[r²SCAN+D4] ordered In0.625Al0.125Ga0.25P0.375Sb0.625 (space group Pm) (remark: doubtful: it includes the strain energy of another functional's geometry): mixing enthalpy with respect to Pm In5Ga3P3Sb5 and Pm In5Al3P3Sb5 = -1.900 meV per atom